Relaxed structures from a DFT study of As on Ga's site in GaAl3P4 (P-43m)

They can include metastable forms and reference structures, such as a clean host or a free molecule. Learned potentials proposed many of the starting structures, and made any amorphous part.

A periodic cell (Al18AsGa5P24, charge -1, atomic moments summing to 0.5 μB), relaxed in r2SCAN with forces of up to 0.13 eV/Å left:
48
Lattice="-5.4726 -5.4726 5.4726 -5.4726 5.4726 5.4726 -5.4726 0 -10.9453" pbc="T T T"
As -5.953 0.474 -10.46
Al -8.199 -0.016 -8.211
P -6.827 1.359 -6.85
P -9.572 -1.379 -6.828
P -9.645 4.143 -6.762
Al -8.149 -2.723 -5.497
Ga -10.948 -0.018 -5.459
Ga -5.446 0.007 -5.497
Al -8.237 2.748 -5.528
P -12.315 -1.377 -4.09
P -6.789 -1.364 -4.113
P -9.543 1.34 -4.119
P -9.412 -4.008 -4.014
P -12.417 3.906 -3.987
Al -8.189 -0.025 -2.75
Al -2.728 -0.035 -2.772
Al -10.927 -2.74 -2.738
Al -13.717 -0.067 -2.678
Al -10.916 2.655 -2.722
Al -5.453 2.717 -2.743
P -9.562 -1.361 -1.355
P -4.077 -1.389 -1.368
P -12.295 1.326 -1.354
P -6.825 1.347 -1.383
P -9.559 4.08 -1.382
Al -8.189 -2.743 -0.017
Ga -10.934 -0.019 0.026
Ga -5.454 -0.006 -0.008
Al -8.189 2.715 -0.008
P -9.555 -4.113 1.345
P -6.822 -1.377 1.346
P -12.299 -1.413 1.361
P -9.553 1.353 1.374
P -4.087 1.356 1.358
P -6.824 4.063 1.365
Al -5.426 -2.73 2.698
Al -13.629 -0.036 2.74
Al -8.184 -0.023 2.732
Al -10.921 2.725 2.733
Al -5.406 2.748 2.774
P -6.915 -4.006 3.96
P -9.58 -1.368 4.094
P -6.818 1.344 4.085
P -12.285 1.355 4.105
Al -8.202 -2.737 5.469
Ga -10.944 -0.023 5.481
Al -8.213 2.654 5.461
P -9.573 1.313 6.847

A periodic cell (Al18AsGa5P24, charge +2), relaxed in HSE06:
48
Lattice="-5.4726 -5.4726 5.4726 -5.4726 5.4726 5.4726 -5.4726 0 -10.9453" pbc="T T T"
Al -8.228 0.065 -8.188
P -6.848 1.385 -6.827
Al -8.182 -2.715 -5.522
Ga -5.473 -0.006 -5.454
Al -8.188 2.732 -5.416
P -9.586 -4.115 -4.122
P -6.855 -1.383 -4.102
P -9.569 1.359 -4.103
Al -2.763 -0.049 -2.758
Al -10.984 -2.715 -2.714
Al -8.2 -0.007 -2.73
Al -10.885 2.732 -2.727
Al -5.467 2.724 -2.727
P -6.846 -4.101 -1.386
P -9.563 -1.388 -1.384
P -4.124 -1.367 -1.373
P -15.055 -1.346 -1.361
P -12.297 1.384 -1.388
P -6.847 1.368 -1.368
P -9.575 4.113 -1.363
Al -8.209 -2.753 -0.003
Ga -10.92 -0.003 -0.013
Ga -5.494 -0.004 0.006
Al -8.208 2.73 -0.004
P -9.569 -4.103 1.382
P -12.291 -1.366 1.367
P -6.852 -1.39 1.378
P -1.355 -1.341 1.354
P -9.568 1.368 1.362
P -4.121 1.385 1.383
P -6.839 4.113 1.355
Al -5.43 -2.716 2.707
Al -8.216 -0.008 2.724
Al -10.948 2.724 2.72
Al -5.531 2.733 2.723
Al -13.652 -0.046 2.753
P -6.833 -4.112 4.115
P -9.56 -1.384 4.095
P -4.095 -1.363 4.091
P -6.847 1.358 4.097
Ga -10.941 -0.006 5.445
Al -8.223 2.734 5.409
As -5.472 -5.464 5.466
Al -8.236 -2.714 5.518
Ga -5.471 0.014 5.469
P -6.848 -1.363 6.849
P -9.566 1.387 6.818
Al -8.189 0.065 8.181

A periodic cell (Al18AsGa5P24, charge +1, net moment 1 μB), relaxed in HSE06:
48
Lattice="-5.4726 -5.4726 5.4726 -5.4726 5.4726 5.4726 -5.4726 0 -10.9453" pbc="T T T"
P -6.842 1.367 -6.835
Al -8.188 -2.72 -5.501
Ga -5.472 -0.004 -5.463
Al -8.19 2.726 -5.442
P -9.547 -4.072 -4.076
P -6.846 -1.373 -4.103
P -9.573 1.362 -4.106
Al -2.759 -0.025 -2.756
Al -10.971 -2.722 -2.719
Al -8.207 -0.005 -2.736
Al -10.909 2.726 -2.722
Al -5.471 2.728 -2.732
P -6.842 -4.099 -1.376
P -9.571 -1.378 -1.377
P -4.118 -1.367 -1.375
P -12.302 1.371 -1.374
P -6.846 1.365 -1.373
P -9.575 4.108 -1.361
Al -8.208 -2.742 -0.003
Ga -10.929 -0.004 -0.003
Ga -5.487 -0.004 -0.002
As -0.004 0 0
Al -8.209 2.728 -0.002
P -9.577 -4.099 1.367
P -12.3 -1.366 1.368
P -6.848 -1.376 1.373
P -9.573 1.367 1.368
P -4.118 1.372 1.372
P -6.845 4.11 1.356
Al -5.449 -2.722 2.716
Al -8.212 -0.004 2.732
Al -10.948 2.729 2.726
Al -5.512 2.729 2.719
Al -13.662 -0.026 2.75
Al -2.755 0.031 2.75
P -6.875 -4.074 4.073
P -9.574 -1.373 4.097
P -4.107 -1.363 4.103
P -6.847 1.364 4.102
P -4.077 4.074 4.072
Al -8.233 2.725 5.437
Al -8.233 -2.721 5.497
Ga -10.949 -0.005 5.455
Ga -5.476 0.011 5.472
P -6.843 -1.367 6.839
P -9.581 1.365 6.83
P -6.873 4.07 6.87
Al -8.193 0.032 8.191

A periodic cell (Al18AsGa5P24), relaxed in HSE06:
48
Lattice="-5.4726 -5.4726 5.4726 -5.4726 5.4726 5.4726 -5.4726 0 -10.9453" pbc="T T T"
Al -8.211 0.017 -8.199
P -9.51 4.032 -6.903
P -9.565 -1.352 -6.832
P -6.825 1.365 -6.837
As -10.939 -5.466 -5.465
Al -8.178 -2.709 -5.475
Ga -10.936 0.012 -5.467
Ga -5.45 0.01 -5.475
Al -8.18 2.73 -5.459
P -12.304 -1.353 -4.102
P -6.824 -1.346 -4.102
P -9.563 1.377 -4.101
P -9.498 -4.014 -4.026
P -12.368 4.027 -4.031
Al -10.948 -2.708 -2.715
Al -5.472 -2.726 -2.733
Al -13.659 0.017 -2.734
Al -8.201 0.008 -2.734
Al -2.745 0.008 -2.746
Al -10.916 2.729 -2.709
P -4.099 -1.363 -1.372
P -9.573 -1.348 -1.362
P -12.293 1.373 -1.354
P -6.833 1.382 -1.378
P -9.551 4.112 -1.36
P -6.831 -4.084 -1.349
Al -8.2 -2.712 0.004
Ga -10.932 0.007 0.025
Ga -5.467 0.011 -0.011
Al -8.198 2.734 0.007
P -9.566 -4.085 1.358
P -12.305 -1.365 1.385
P -6.825 -1.351 1.372
P -9.567 1.381 1.387
P -4.1 1.373 1.366
P -6.842 4.116 1.369
Al -10.926 -2.727 2.742
Al -5.449 -2.71 2.727
Al -8.196 0.008 2.742
Al -5.484 2.729 2.72
Al -13.655 0.012 2.756
P -6.9 -4.02 4.037
P -9.57 -1.349 4.11
P -6.836 1.376 4.112
Al -8.217 -2.71 5.485
Ga -10.943 0.009 5.48
Al -8.223 2.727 5.467
P -9.573 1.362 6.848

A periodic cell (Al18AsGa5P24, charge -1, net moment 1 μB), relaxed in HSE06:
48
Lattice="-5.4726 -5.4726 5.4726 -5.4726 5.4726 5.4726 -5.4726 0 -10.9453" pbc="T T T"
Al -8.2 0.009 -8.21
P -6.811 1.365 -6.851
P -9.49 3.967 -6.921
P -9.56 -1.344 -6.84
Al -8.189 -2.693 -5.454
Ga -10.936 -0.005 -5.466
Ga -5.44 0.022 -5.48
Al -8.16 2.719 -5.453
As -10.941 5.271 -5.464
P -12.313 -1.345 -4.093
P -6.809 -1.332 -4.105
P -9.565 1.375 -4.101
P -9.522 -3.988 -4.049
P -12.393 3.96 -4.004
Al -10.927 -2.692 -2.722
Al -5.471 -2.72 -2.728
Al -13.674 0.009 -2.721
Al -8.203 0.008 -2.738
Al -2.712 0.051 -2.722
Al -10.915 2.717 -2.689
P -6.84 -4.082 -1.355
P -4.084 -1.351 -1.384
P -6.833 1.388 -1.382
P -9.546 4.122 -1.368
P -9.575 -1.33 -1.347
P -12.309 1.372 -1.337
Al -8.197 -2.707 0.004
Ga -10.942 0.02 0.033
Ga -5.455 0.02 -0.024
Al -8.2 2.739 0.005
P -4.086 1.373 1.347
P -9.555 -4.079 1.364
P -12.311 -1.352 1.395
P -6.821 -1.329 1.356
P -9.567 1.388 1.393
P -6.851 4.122 1.374
Al -10.926 -2.722 2.738
Al -5.471 -2.693 2.731
Al -8.193 0.01 2.746
Al -13.685 0.052 2.728
Al -5.484 2.719 2.7
P -6.875 -3.991 4.059
P -9.584 -1.333 4.113
P -6.832 1.376 4.112
Al -8.208 -2.694 5.464
Ga -10.955 0.02 5.487
Al -8.241 2.716 5.464
P -9.588 1.362 6.861

A periodic cell (Al18AsGa5P24, charge -2), relaxed in HSE06:
48
Lattice="-5.4726 -5.4726 5.4726 -5.4726 5.4726 5.4726 -5.4726 0 -10.9453" pbc="T T T"
P -6.839 1.369 -6.847
Al -8.198 -2.67 -5.511
Ga -5.45 0.022 -5.496
Al -8.232 2.752 -5.475
As -10.463 4.999 -4.993
P -6.821 -1.332 -4.133
P -9.584 1.358 -4.117
P -9.446 -3.86 -3.969
Al -8.225 -0.009 -2.759
Al -10.943 2.754 -2.765
Al -10.98 -2.668 -2.721
Al -5.501 -2.726 -2.74
Al -2.69 0.098 -2.703
P -4.103 -1.35 -1.42
P -12.311 1.375 -1.366
P -6.855 1.379 -1.397
P -9.58 4.101 -1.372
P -9.595 -1.328 -1.349
Al -8.208 -2.721 -0.02
Ga -10.964 0.019 0.022
Ga -5.468 0.004 -0.041
Al -8.219 2.745 -0.006
P -6.843 -1.341 1.339
P -4.108 1.382 1.306
P -9.564 -4.086 1.353
P -12.319 -1.369 1.37
P -9.585 1.387 1.38
P -6.878 4.124 1.362
Al -10.937 -2.723 2.721
Al -13.74 0.001 2.681
Al -8.22 0 2.726
Al -2.761 0.032 2.715
Al -5.5 2.717 2.669
Al -5.557 -2.755 2.757
P -4.014 3.964 3.939
P -6.793 -4.123 4.143
P -9.595 -1.346 4.101
P -4.128 -1.346 4.062
P -12.332 1.358 4.094
P -6.856 1.374 4.086
Al -8.175 -2.755 5.385
Al -8.271 2.718 5.441
Ga -10.97 0.013 5.474
Ga -5.481 -0.01 5.46
P -6.875 -1.345 6.816
P -9.624 1.377 6.839
P -6.993 3.972 6.924
Al -8.22 0.028 8.188

A periodic cell (Al18AsGa5P24, charge +2), relaxed in DD-RSH-CAM:
48
Lattice="-5.4726 -5.4726 5.4726 -5.4726 5.4726 5.4726 -5.4726 0 -10.9453" pbc="T T T"
Al -8.225 0.065 -8.19
P -6.852 1.389 -6.828
Al -8.184 -2.718 -5.523
Ga -5.475 -0.005 -5.452
Al -8.191 2.735 -5.416
P -9.589 -4.118 -4.125
P -6.86 -1.388 -4.1
P -9.566 1.362 -4.101
Al -2.76 -0.049 -2.755
Al -10.984 -2.718 -2.717
Al -8.2 -0.007 -2.731
Al -10.885 2.735 -2.73
Al -5.467 2.724 -2.727
P -6.85 -4.1 -1.391
P -9.56 -1.394 -1.388
P -4.123 -1.369 -1.375
P -15.057 -1.343 -1.358
P -12.298 1.389 -1.393
P -6.849 1.37 -1.371
P -9.573 4.111 -1.365
Al -8.209 -2.754 -0.003
Ga -10.919 -0.003 -0.016
Ga -5.495 -0.004 0.008
Al -8.208 2.731 -0.004
P -9.564 -4.102 1.386
P -12.293 -1.367 1.368
P -6.855 -1.395 1.382
P -1.353 -1.339 1.352
P -9.565 1.37 1.365
P -4.119 1.389 1.388
P -6.841 4.111 1.356
Al -5.43 -2.719 2.71
Al -13.655 -0.046 2.749
Al -8.215 -0.009 2.724
Al -10.948 2.724 2.719
Al -5.53 2.737 2.726
P -6.83 -4.115 4.118
P -9.555 -1.389 4.093
P -4.091 -1.365 4.087
P -6.849 1.361 4.095
Ga -10.939 -0.005 5.444
Al -8.221 2.737 5.409
As -5.473 -5.464 5.467
Al -8.233 -2.717 5.519
Ga -5.471 0.012 5.469
P -9.562 1.391 6.819
P -6.852 -1.365 6.853
Al -8.191 0.065 8.183

A periodic cell (Al18AsGa5P24, charge +1, net moment 1 μB), relaxed in DD-RSH-CAM with forces of up to 0.10 eV/Å left:
48
Lattice="-5.4726 -5.4726 5.4726 -5.4726 5.4726 5.4726 -5.4726 0 -10.9453" pbc="T T T"
P -6.847 1.372 -6.839
Al -8.188 -2.719 -5.501
Ga -5.471 -0.005 -5.464
Al -8.19 2.727 -5.441
P -9.542 -4.067 -4.071
P -6.852 -1.378 -4.097
P -9.568 1.368 -4.101
Al -2.759 -0.024 -2.756
Al -10.972 -2.722 -2.719
Al -8.207 -0.004 -2.736
Al -10.909 2.726 -2.722
Al -5.472 2.728 -2.732
P -6.848 -4.094 -1.38
P -9.565 -1.384 -1.384
P -4.112 -1.373 -1.381
P -12.308 1.376 -1.379
P -6.851 1.371 -1.377
P -9.569 4.102 -1.367
Al -8.208 -2.742 -0.002
Ga -10.929 -0.005 -0.004
Ga -5.487 -0.005 -0.003
As -0.004 -0.001 0
Al -8.209 2.729 -0.002
P -9.572 -4.093 1.372
P -12.306 -1.371 1.374
P -6.854 -1.381 1.379
P -9.568 1.372 1.374
P -4.113 1.377 1.377
P -6.851 4.105 1.362
Al -5.449 -2.722 2.716
Al -8.212 -0.003 2.732
Al -10.948 2.729 2.726
Al -5.512 2.729 2.719
Al -13.662 -0.025 2.75
Al -2.755 0.032 2.75
P -6.881 -4.068 4.068
P -9.568 -1.379 4.091
P -4.1 -1.369 4.097
P -6.853 1.369 4.097
P -4.071 4.068 4.066
Al -8.233 2.725 5.438
Al -8.233 -2.72 5.497
Ga -10.949 -0.006 5.455
Ga -5.475 0.01 5.471
P -6.849 -1.372 6.845
P -9.576 1.37 6.835
P -6.879 4.065 6.876
Al -8.194 0.033 8.191

A periodic cell (Al18AsGa5P24), relaxed in DD-RSH-CAM:
48
Lattice="-5.4726 -5.4726 5.4726 -5.4726 5.4726 5.4726 -5.4726 0 -10.9453" pbc="T T T"
Al -8.209 0.018 -8.202
P -9.514 4.036 -6.899
P -9.561 -1.353 -6.836
P -6.829 1.369 -6.838
As -10.938 -5.466 -5.465
Al -8.181 -2.712 -5.476
Ga -10.936 0.011 -5.467
Ga -5.451 0.01 -5.473
Al -8.182 2.733 -5.458
P -12.309 -1.354 -4.098
P -6.829 -1.351 -4.101
P -9.56 1.38 -4.098
P -9.502 -4.018 -4.03
P -12.364 4.03 -4.035
Al -10.95 -2.711 -2.718
Al -5.472 -2.726 -2.733
Al -13.662 0.019 -2.731
Al -8.201 0.008 -2.735
Al -2.742 0.008 -2.743
Al -10.915 2.733 -2.712
P -6.835 -4.082 -1.354
P -9.571 -1.353 -1.367
P -4.097 -1.366 -1.375
P -12.294 1.377 -1.359
P -6.835 1.384 -1.381
P -9.549 4.11 -1.361
Al -8.2 -2.712 0.004
Ga -10.932 0.007 0.023
Ga -5.467 0.01 -0.01
Al -8.198 2.734 0.007
P -9.561 -4.083 1.363
P -12.307 -1.367 1.388
P -6.826 -1.356 1.377
P -9.565 1.383 1.39
P -4.099 1.378 1.371
P -6.845 4.114 1.37
Al -10.925 -2.727 2.742
Al -5.447 -2.713 2.729
Al -8.196 0.008 2.742
Al -5.485 2.732 2.722
Al -13.658 0.012 2.753
P -6.895 -4.024 4.042
P -9.565 -1.353 4.109
P -6.838 1.378 4.109
Al -8.215 -2.713 5.487
Ga -10.943 0.009 5.478
Al -8.22 2.73 5.467
P -9.569 1.366 6.849

A periodic cell (Al18AsGa5P24, charge -1, net moment 1 μB), relaxed in DD-RSH-CAM:
48
Lattice="-5.4726 -5.4726 5.4726 -5.4726 5.4726 5.4726 -5.4726 0 -10.9453" pbc="T T T"
Al -8.198 0.011 -8.212
P -6.815 1.369 -6.852
P -9.494 3.973 -6.916
P -9.556 -1.345 -6.844
Al -8.191 -2.696 -5.456
Ga -10.936 -0.006 -5.466
Ga -5.441 0.022 -5.479
Al -8.162 2.722 -5.452
As -10.941 5.279 -5.464
P -9.528 -3.993 -4.054
P -12.318 -1.346 -4.089
P -6.814 -1.337 -4.103
P -9.563 1.377 -4.099
P -12.387 3.966 -4.009
Al -10.93 -2.695 -2.724
Al -5.472 -2.721 -2.728
Al -13.676 0.011 -2.718
Al -8.203 0.008 -2.738
Al -2.709 0.05 -2.719
Al -10.913 2.721 -2.692
P -6.844 -4.081 -1.359
P -4.083 -1.353 -1.386
P -9.573 -1.335 -1.353
P -6.835 1.389 -1.384
P -9.543 4.12 -1.369
P -12.31 1.377 -1.343
Al -8.197 -2.708 0.004
Ga -10.941 0.019 0.03
Ga -5.455 0.02 -0.022
Al -8.2 2.738 0.005
P -9.551 -4.079 1.368
P -12.313 -1.354 1.397
P -6.823 -1.335 1.362
P -9.565 1.389 1.395
P -4.086 1.377 1.353
P -6.853 4.12 1.375
Al -10.926 -2.723 2.738
Al -5.468 -2.696 2.733
Al -8.193 0.01 2.746
Al -13.688 0.051 2.726
Al -5.485 2.723 2.702
P -6.87 -3.996 4.064
P -9.579 -1.338 4.111
P -6.834 1.378 4.11
Al -8.206 -2.697 5.466
Ga -10.953 0.02 5.486
Al -8.238 2.719 5.463
P -9.583 1.366 6.862

A periodic cell (Al18AsGa5P24, charge -2), relaxed in DD-RSH-CAM:
48
Lattice="-5.4726 -5.4726 5.4726 -5.4726 5.4726 5.4726 -5.4726 0 -10.9453" pbc="T T T"
P -6.843 1.373 -6.849
Al -8.2 -2.67 -5.513
Ga -5.45 0.023 -5.494
Al -8.234 2.755 -5.475
As -10.465 5.001 -4.996
P -6.825 -1.336 -4.13
P -9.582 1.362 -4.115
P -9.453 -3.865 -3.975
Al -8.225 -0.009 -2.76
Al -10.943 2.757 -2.767
Al -10.981 -2.669 -2.723
Al -5.499 -2.726 -2.741
Al -2.685 0.099 -2.698
P -6.862 -4.112 -1.384
P -4.1 -1.352 -1.423
P -9.591 -1.332 -1.352
P -12.316 1.379 -1.372
P -6.858 1.38 -1.397
P -9.579 4.1 -1.376
Al -8.207 -2.723 -0.02
Ga -10.964 0.019 0.019
Ga -5.468 0.003 -0.037
Al -8.219 2.746 -0.007
P -6.846 -1.346 1.345
P -4.104 1.387 1.31
P -9.559 -4.083 1.359
P -12.323 -1.371 1.372
P -9.582 1.389 1.381
P -6.881 4.123 1.364
Al -10.939 -2.724 2.722
Al -13.742 0.001 2.679
Al -8.219 0 2.726
Al -2.759 0.034 2.714
Al -5.502 2.72 2.669
Al -5.558 -2.759 2.761
P -4.018 3.969 3.941
P -9.59 -1.353 4.098
P -4.125 -1.349 4.057
P -6.857 1.377 4.083
P -6.78 -4.135 4.157
Al -8.171 -2.759 5.385
Al -8.269 2.72 5.439
Ga -10.968 0.012 5.472
Ga -5.48 -0.011 5.461
P -6.879 -1.348 6.82
P -9.622 1.382 6.841
P -6.99 3.977 6.919
Al -8.223 0.03 8.187
